crystal & space group & method & lowest optical phonon at the zone centre (negative if imaginary) [cm⁻¹] \\
\hline
trigonal TiAgAl$_{3}$ & P3m1 & PET-MAD-S 1.6 (machine-learned potential) & 136.6 \\
ScRhPb & Pnma & PBEsol & 54.09 \\